First-principles data

| crystal | space group | case | method | result |
|---|---|---|---|---|
| GeBi2Sb2S7 | P-3m1 | - | r2SCAN | mean electron mass 0.25 electron masses |
| C18H8N4O2 | C2/m | +1% uniaxial strain along [100] | SevenNet-0+D3(BJ) (machine-learned potential) | energy relative to the unstrained cell 0.025 meV/atom; uniaxial stress, positive in tension 0.025 GPa |
| NbVRu3Ge2 | R3m | - | r2SCAN | lattice constant a 4.214 Å; lattice constant c 20.65 Å; density 9.293 g/cm³; mean distance to the nearest neighbour 2.548 Å |
| PdIn5 | P4/mmm | +0.75% uniaxial strain along [110] | HSE06 | volume 25.3 Å³ per atom |
| SrPt3B | P4mm | - | r2SCAN | calculated band gap 0.00 eV |
| BaPtSi3 | I4mm | -3% biaxial strain in the (001) plane | PBEsol | volume 18.4 Å³ per atom |
| Sr3MoO6 | C2/m | -1.5% uniaxial strain along [010] | PBEsol | energy relative to the unstrained cell 1.320 meV/atom; uniaxial stress, positive in tension -1.816 GPa |
| V5AgC2 | Immm | - | PBEsol | lowest optical phonon at the zone centre (negative if imaginary) 131.8 cm⁻¹ |
| Ga2SeS | P2/m | - | HSE06 | calculated smallest direct gap 2.569 eV; hole mass (harmonic mean over directions) 0.577 m_e |
| HfRh4Ag2Si | P4/mmm | - | HSE06 | elastic constant C44 57.15 GPa; Poisson's ratio (Hill average) 0.386; longitudinal speed of sound in a polycrystal 4.832 km/s; transverse speed of sound in a polycrystal 2.083 km/s; elastic Debye temperature 284.8 K |
| YIr2Ge2 | P4/nmm | - | PET-OMat-S (machine-learned potential) | elastic constant C44 44.64 GPa; Poisson's ratio (Hill average) 0.368; longitudinal speed of sound in a polycrystal 4.412 km/s; transverse speed of sound in a polycrystal 2.018 km/s; elastic Debye temperature 257.9 K |
| YFeIn | C2/m | at 8 GPa | LDA | density of states within about 0.2 eV of the Fermi level 0.743 states/eV per atom; spin polarisation near the Fermi level 19.39 %; largest spin moment on one atom 0.475 μB |
| GdAgS2 | R-3m | - | PBEsol+SOC | hole mass (harmonic mean over directions) 0.292 m_e; largest spin moment on one atom 6.701 μB; largest orbital moment on one atom, in size 0.046 μB |
| Ta3NbO10 | Cm | -1.6% biaxial strain in the (001) plane | HSE06 | lattice constant a 7.543 Å; lattice constant b 7.571 Å; lattice constant c 6.842 Å; density 7.034 g/cm³; mean distance to the nearest neighbour 1.899 Å; shortest distance from O to its first shell of neighbours 1.863 Å |
| MoWGe4 | Cmmm | at 12 GPa | PBEsol+DMFT | largest lasting moment of a d shell in the paramagnet 0.017 μB; largest instantaneous moment of a d shell 1.692 μB; mass enhancement of the quasiparticles 1.035 |
| Cu2AuAl | P4/mmm | - | PBEsol | volume 13.5 Å³ per atom |